GGA-PBEsol run on sodium copper fluoride (Na2CuF4) [P21/c], (010) slab, slab thickness = 13.8 Å finished: surface energy σ = 0.46 J m-2
HSEsol run on Ba4TeI4(010) slab [C2/m], slab thickness = 4.9 Å (remark: doubtful: it includes the strain energy of another functional's geometry) finished: surface energy σ = 0.32 J m-2
HSE run on Au3GeSb(100) slab [P-1], slab thickness = 8.5 Å (remark: doubtful: it includes the strain energy of another functional's geometry) finished: surface energy σ = 0.49 J m-2
LDA run on PbSnTe2 [R-3m], (11-20) surface, 4.5 Å film (remark: doubtful: it includes the strain energy of another functional's geometry) finished: surface energy σ = 0.32 J m-2
r²SCAN run on Ti-Au compound Ti3Au5 [P4/mmm], (110) slab, slab thickness = 4.8 Å finished: surface energy σ = 1.21 J m-2
vdW-DF-cx run on Mg-Hf-Zn compound MgHf4Zn [P4/mmm], (101) slab, slab thickness = 12.2 Å (remark: doubtful: it includes the strain energy of another functional's geometry) finished: surface energy σ = 2.14 J m-2
GGA-PBEsol run on Mg2Zn3S4Se [I-4m2], (100) surface, 5.8 Å film finished: surface energy σ = 0.56 J m-2
r²SCAN run on La2Ni2Zn [Immm], (100) surface, 8.6 Å film finished: surface energy σ = 1.04 J m-2